DFT results

Calculations on methoxo(methyl)bis(methylcyclopentadienyl)hafnium adsorbed on a full inhibitor layer of trimethoxy(propyl)silane (bound by Si(nPr)(OMe)3 + H* → SiC5H13O2* + CH4O; 2.8 per nm²) on amorphous SiO2 film surface with an areal OH density of 4.1/nm² (1.45 nm² periodic slab model) with r2SCAN+rVV10 (remark: one patch of a glass that a learned potential made; the slab has a lower form) yield a shortest distance from the molecule's H to an inhibitor's C of 2.66 Å, a height of the precursor's Hf above the undisturbed layer's top heavy atom of 2.5 Å and a net Bader charge of the adsorbed molecule of 0.01 e.